Computed values

- TlBi<sub>4</sub>O<sub>4</sub>Cl<sub>7</sub> (C222<sub>1</sub>): DD-RSH-CAM calculated DD-RSH-CAM band gap 3.58 eV
- MgSeO<sub>3</sub> (R-3): DD-RSH-CAM calculated DD-RSH-CAM band gap 7.63 eV
- ilmenite-type KSbO<sub>3</sub>: DD-RSH-CAM calculated DD-RSH-CAM band gap 6.50 eV
- TlZnAsS3 (Cmce): DD-RSH-CAM calculated DD-RSH-CAM band gap 2.77 eV
- ScGaCO (R3m): DD-RSH-CAM calculated DD-RSH-CAM band gap 2.08 eV
- HgBe<sub>2</sub>F<sub>6</sub> (C2/c): DD-RSH-CAM calculated DD-RSH-CAM band gap 9.28 eV
- KLiSb<sub>2</sub>O<sub>6</sub> (R3): DD-RSH-CAM calculated DD-RSH-CAM band gap 3.97 eV